1. Mo (Im-3m, #229), Ru-S complex formed by replacing two Mo atoms with one Ru and one S, supercell of 108 sites, pair 3.00 Å apart on sites 2.73 Å apart, no host atom adjacent to both: r²SCAN closest S-Mo contact 2.50 Å, distance of the sulfur atom from its nominal lattice position 0.23 Å